r²SCAN+rVV10 run on F-covered monoclinic ZrO2(-111), 18.0 F atoms/nm², reaction Zr* + 4 F* + CH3CN(g) → Zr vacancy + ZrF4(CH3CN)(g) at a top Zr atom (originally bonded to 6 F; already out on the surface, 6.4 Å from its lattice site), after surface restructuring, in a cell of 1.33 nm² (remark: not checked against measurements; the surface has many rebuilt forms, and lower ones may exist; the surface is metastable, as it has a lower form) finished: net reaction energy per atom removed = 1.72 eV